First-principles data

[PBEsol on HSE06 geometries] baddeleyite-type hafnium oxide, pair made of substitutional Mg on the Hf site and substitutional W on the Hf site (Mg(Hf)–W(Hf)), charge +1, spin 1/2, about C1 symmetry, nucleus: O with 3 Hf at 2.04 to 2.18 Å, 2.75 Å from the atom with the most spin (remark: this charge is never the stable one): isotropic ¹⁷O hyperfine coupling a = -6.12 MHz, axial ¹⁷O hyperfine coupling b (A∥ = a + 2b) = -11.0 MHz, quadrupole coupling eQVzz/h of ¹⁷O = 1.08 MHz, net spin on the atom (in its Voronoi cell) = 0.070 electrons
[PBEsol on HSE06 geometries] baddeleyite (zirconia), pair made of substitutional Hf on the Zr site and substitutional N on the O site (Hf(Zr)–N(O)), charge 0, spin 1/2, on the O site with 3 Zr at a mean 2.09 Å, about C1 symmetry, nucleus: O with 1 Hf at 2.04 Å and 2 Zr at 2.08 to 2.16 Å, 2.82 Å from the atom with the most spin (remark: this charge is never the stable one): isotropic ¹⁷O hyperfine coupling a = -7.04 MHz, axial ¹⁷O hyperfine coupling b (A∥ = a + 2b) = -6.73 MHz, quadrupole coupling eQVzz/h of ¹⁷O = -0.81 MHz, net spin on the atom (in its Voronoi cell) = 0.043 electrons
[DD-PBE0 on HSE06 geometries] bixbyite indium oxide in Ia3̄, pair made of substitutional N on the O site and a vacancy on the In sublattice (N(O)–V(In)), charge 0, spin 1, on the In site with 6 O at a mean 2.19 Å, about C1 symmetry, nucleus: O with 1 N at 1.24 Å, 1.24 Å from the atom with the most spin: isotropic ¹⁷O hyperfine coupling a = -27.6 MHz, axial ¹⁷O hyperfine coupling b (A∥ = a + 2b) = 26.2 MHz, quadrupole coupling eQVzz/h of ¹⁷O = -7.43 MHz, net spin on the atom (in its Voronoi cell) = 0.584 electrons
[r2SCAN on HSE06 geometries] cubic magnesium oxide (MgO) in Fm3̄m, pair made of substitutional Ga on the Mg site and substitutional Sc on the Mg site (Ga(Mg)–Sc(Mg)), charge -1, spin 1/2, about C2v symmetry, nucleus: O with 5 Mg at 2.07 to 2.12 Å and 1 Sc at 2.32 Å, 2.32 Å from the atom with the most spin, mean of 2 alike (remark: in a test radical the isotropic part was over 25% off the all-electron value): isotropic ¹⁷O hyperfine coupling a = -0.12 MHz, axial ¹⁷O hyperfine coupling b (A∥ = a + 2b) = -0.75 MHz
[HSE06] anatase titanium dioxide, substitutional Co on the Ti site (Co(Ti)), charge +1, spin 1, about Cs symmetry, nucleus: O with 1 Co at 1.80 Å and 2 Ti at 2.20 to 2.40 Å, 1.8 Å from the atom with the most spin (remark: a lower, rearranged state exists): isotropic ¹⁷O hyperfine coupling a = -31.8 MHz, axial ¹⁷O hyperfine coupling b (A∥ = a + 2b) = -63.0 MHz, quadrupole coupling eQVzz/h of ¹⁷O = -12.1 MHz, field-gradient asymmetry η = 0.80, net spin on the atom (in its Voronoi cell) = 0.925 electrons, net s spin on the atom (in its PAW sphere) = 0.014 electrons
[PBEsol on HSE06 geometries] ordered Hf₀.₅Zr₀.₅O₂ in Pc, pair made of substitutional Sc on the Hf site and a vacancy on the O sublattice (Sc(Hf)–V(O)), polar orthorhombic phase, Hf and Zr in alternate (001) planes, charge +2, spin 1/2, on the O site with 2 Hf and 1 Zr at a mean 2.11 Å, about C1 symmetry, nucleus: O with 1 Hf at 2.09 Å and 2 Zr at 2.10 to 2.16 Å, 2.6 Å from the atom with the most spin: isotropic ¹⁷O hyperfine coupling a = -4.84 MHz, axial ¹⁷O hyperfine coupling b (A∥ = a + 2b) = -9.17 MHz, quadrupole coupling eQVzz/h of ¹⁷O = 1.13 MHz, net spin on the atom (in its Voronoi cell) = 0.057 electrons
[PBEsol on HSE06 geometries] hafnon (hafnium silicate), pair made of substitutional Y on the Hf site and substitutional Y on the Hf site (Y(Hf)–Y(Hf)), charge 0, spin 1, about C2h symmetry, nucleus: O with 1 Si at 1.60 Å and 2 Hf at 2.13 to 2.29 Å, 2.67 Å from the atom with the most spin, mean of 4 alike: isotropic ¹⁷O hyperfine coupling a = -0.74 MHz, axial ¹⁷O hyperfine coupling b (A∥ = a + 2b) = -4.61 MHz, net spin on the atom (in its Voronoi cell) = 0.057 electrons
[PBEsol on HSE06 geometries] alpha-Al2O3 in R-3c, Hf on Al's site next to Si on Al's site, charge +1, spin 1/2, about C3 symmetry, nucleus: O with 1 Si at 1.68 Å and 3 Al at 1.91 to 2.10 Å, 1.68 Å from the atom with the most spin, mean of 3 alike (remark: this charge is never the stable one): isotropic ¹⁷O hyperfine coupling a = -28.9 MHz, axial ¹⁷O hyperfine coupling b (A∥ = a + 2b) = -4.14 MHz, quadrupole coupling eQVzz/h of ¹⁷O = -3.21 MHz, net spin on the atom (in its Voronoi cell) = 0.025 electrons